DFT results

When monoclinic GaGe3N5 in P2_1, no. 4 is calculated with DFT-r2SCAN, the formation enthalpy is -0.20 eV atom⁻¹.

We ran DFT-r2SCAN on monoclinic MoRh2Cu in P2_1/m, no. 11 and found that its magnetization M is 0.00 Bohr magnetons per atom.

We ran DFT-r2SCAN on tetragonal BeZnGe2Sb4 in I-42m, no. 121 and found that its V/N is 26.8 Å³ per atom.

When NiTeO4 in P21/c is calculated with r2SCAN+U, the theoretical density is 6.29 g/cc and the formation energy with respect to competing phases is -55 meV/atom.

We ran r2SCAN+rVV10 on monoclinic NaHgAs in P2_1/m, no. 11 and found that its formation enthalpy is -0.30 eV atom⁻¹.

We ran r2SCAN+rVV10 on MgSiF6 in R-3 and found that its shear modulus is 48 GPa and its elastic modulus (E) is 102 GPa.

When Cr2SnTe5 in P21/m is calculated with r2SCAN+rVV10 (remark: the magnetic order is undecided), the magnetization M is 0.24 Bohr magnetons per atom.

When Ti2SnO5 in P21/m is calculated with r2SCAN+rVV10, the V/N is 13.0 Å³ per atom.

We ran DFT-r2SCAN on the (20-1) surface of ZrNb5C5 in C2/m and found that its E_surf is 1.93 J m-2.

When orthorhombic Zn3WO6 in Pbca, no. 61 is calculated with DFT-r2SCAN, the formation enthalpy is -1.89 eV atom⁻¹.

We ran DFT-r2SCAN on orthorhombic Sr2(C2O4)(O2) in Cmmm, no. 65 and found that its theoretical lowest direct bandgap is 2.59 eV.

When tetragonal K2CuCl4 in P4_2/mnm, no. 136 is calculated with r2SCAN+U, the bulk modulus is 14 GPa.

We ran DFT-r2SCAN on tetragonal CeAgSe2 in I4_1md, no. 109 and found that its theoretical density is 6.25 g/cc, its formation energy with respect to competing phases is 56 meV/atom and its cohesive energy (E_coh) is 4.38 eV atom⁻¹.

We ran DFT-r2SCAN on Ba3MoOSe4 in P4/mmm and found that its theoretical density is 6.01 g/cc, its formation energy with respect to competing phases is 200 meV/atom, its cohesive energy (E_coh) is 4.62 eV atom⁻¹ and its D(EF) is 0.06 per eV per atom.

When monoclinic LaY4BiO10 in P2_1/c, no. 14 (non-spin-polarized) is calculated with r2SCAN+rVV10, the formation enthalpy is -3.29 eV atom⁻¹.

We ran DFT-r2SCAN on IrCu2Ag in P-6m2 and found that its V/N is 13.8 Å³ per atom.

We ran r2SCAN+rVV10 on orthorhombic Mn2CrSbS6 in I2_12_12_1, no. 24 and found that its magnetization M is 1.10 Bohr magnetons per atom.

We ran DFT-r2SCAN on wurtzite-derived CdGeN2 and found that its theoretical density is 6.74 g/cc, its formation energy with respect to competing phases is -7 meV/atom and its cohesive energy (E_coh) is 3.74 eV atom⁻¹.

When trigonal Ge2IrO6 in P-3m1, no. 164 is calculated with DFT-r2SCAN (remark: the magnetic order is undecided), the site magnetic moment (max.) is 0.50 μB, the magnetization is 0.11 T, the magnitude of the spin polarisation P at the Fermi energy is 100 % and the lowest energy among non-FM spin configurations, referenced to FM is 0.0 meV per magnetic atom.

We ran r2SCAN+U on tetragonal Mn6GeO8 in I-4, no. 82 and found that its site magnetic moment (max.) is 4.11 μB, its magnetization is 0.00 T and its lowest energy among non-FM spin configurations, referenced to FM is -144.6 meV per magnetic atom.

When monoclinic Zr4V3CrAs4 in Pm, no. 6 is calculated with DFT-r2SCAN, the V/N is 16.8 Å³ per atom.

When monoclinic VCo3Pd2 in C2/m, no. 12 (double counting: fixed, bands: pbesol, kelvin: 600) is calculated with PBEsol+DMFT at 600 K with a fixed double counting, paramagnetic, the theoretical paramagnetic-phase band gap from dynamical mean-field theory is 0.0 eV, the m*/m_band (DMFT) is 2.12, the DMFT electronic specific heat coefficient per formula unit is 59.9 mJ/(mol K²), the DMFT long-time local moment along one axis in the paramagnetic state, maximum over sites is 0.84 μB and the maximum instantaneous local moment along a single axis (DMFT) is 2.01 μB.

When KNaHgSn in P21/m is calculated with r2SCAN+rVV10, the magnetization M is 0.00 Bohr magnetons per atom.

When triclinic SrW2O7 in P-1, no. 2 is calculated with DFT-r2SCAN, the V/N is 15.3 Å³ per atom.